Calculated properties

Compound	System	Functional	Remark	Arrhenius activation energy of the reaction from the adsorbed state (250 °C) [eV]	Log10 of the rate constant of the reaction from the adsorbed state in s⁻¹ (250 °C)	Log10 of the reverse rate constant in s⁻¹ (250 °C)	Log10 of the reaction probability per collision (250 °C)
a-SiO₂ with a surface OH coverage of 4.1 per nm²	reaction [CH2O3S]H* + RuO4 → [CH2O3S]ORuO2(OH)* at a full inhibitor layer of methanesulfonic acid (bound by MeSO3H + OH* → CH3SO3* + H2O; 3.4 per nm²), less one molecule per cell,, 1.45 nm² cell, gas at 10 Pa	transition-state theory on HSE06-D3(BJ)//r2SCAN+rVV10	not checked against measurements; an unconfirmed saddle; one patch of a glass that a learned potential made; the slab has a lower form; with estimated vibrations	1.37	-1.7	-9.8	-12.1